When Pd$_2$Al (space group No. 194) (at the lattice parameters of Pd$_2$Pb) is calculated with WC, the near-Fermi-level density of states (DOS, window half-width ≈ 0.2 eV) is 0.393 states/eV per atom.
We ran M06-2X on LaYO3 (space group R-3) (R-3 order with 61% unlike pairs) (remark: doubtful: a label or description may not fit the structure that was computed) and found that its calculated band-gap energy is 7.84 eV.
When Al$_3$BN$_3$Sb (space group No. 38) is calculated with DFT-r2SCAN, the calculated band-gap energy is 0.00 eV.
We ran HSE06+D3 on Sn$_3$Pt$_2$S$_7$Se$_3$ (space group No. 156) and found that its lattice parameter a is 3.643 Å, its unit-cell edge length c is 29.13 Å, its crystal density is 5.990 g cm⁻³ and its mean nearest-neighbour (NN) spacing is 2.518 Å.